DFT results

According to r²SCAN, the nitrogen–tantalum complex ($\mathrm{N_{Se}}$–$\mathrm{Ta_{W}}$) in 2H-WSe$_{2}$ [P6$_{3}$/mmc] (2H stacking, cell parameters taken from experiment, defect charge 0) (remark: such values missed their lab check, which had only other elements) has an initial-state W 4f core-level binding-energy shift relative to the perfect crystal, averaged over 2 atoms 2.4 Å from the defect center of 0.02 eV, an initial-state Se 3d core-level binding energy shift relative to the pristine crystal for an atom 2.5 Å from the defect center of -0.39 eV, an initial-state Se 3d core-level binding-energy shift relative to the perfect crystal, averaged over 2 atoms 2.8 Å from the defect center of -0.24 eV, an initial-state Se 3d core-level binding-energy shift relative to the perfect crystal, averaged over 2 atoms 3.3 Å from the defect center of -0.28 eV, an initial-state W 4f core-level binding-energy shift relative to the perfect crystal, averaged over 2 atoms 3.5 Å from the defect center of -0.09 eV and an initial-state Se 3d core-level binding-energy shift relative to the perfect crystal, averaged over 2 atoms 3.5 Å from the defect center of -0.09 eV.